Simulation summary

1. CoRu$_3$B$_6$ (P3m1, no. 156): PBEsol net moment 0.00 μB per atom
2. Cu$_3$TaTe$_3$S (R3m, no. 160): HSE06 theoretical least direct gap 2.41 eV
3. Ag$_2$ZnSiS$_4$ (Pc, no. 7): r2SCAN shear modulus 20 GPa, Young's modulus 56 GPa
4. ReOs2Al3Ge2 (P4mm): r2SCAN density 11.80 g/cm³, cohesive energy 5.63 eV/atom, states at Fermi level 0.018 per eV per atom
5. Ca$_2$HBr$_2$F (P-4m2, no. 115): r²SCAN+rVV10 energy of formation -2.44 eV per atom
6. KSrIrWO$_6$ (F-43m, no. 216): PBEsol static permittivity 23.8
7. LaBiO2S (Cmcm): HSE06 net moment 0.00 μB per atom
8. Ti$_3$Bi (R-3c, no. 167): PBEsol shear modulus 33 GPa, Young's modulus 90 GPa
9. Zn$_2$SnS$_2$Cl$_4$ (P-4m2, no. 115): HSE06 theoretical band gap 2.73 eV
10. ScZr$_5$Be$_2$B$_{10}$ (P2/m, no. 10): r2SCAN energy of formation -0.90 eV per atom
11. VO$_2$F (Pmm2, no. 25): r²SCAN+U density 2.93 g/cm³, energy above competing phases 61 meV/atom
12. MgSiAs$_2$ (Pna2$_1$, no. 33): at 0 K, r²SCAN largest clamped Pockels coefficient r 2.00 pm/V, clamped n³r in the best direction 51.5 pm/V, largest clamped n³r over the permittivity along the field 4.68 pm/V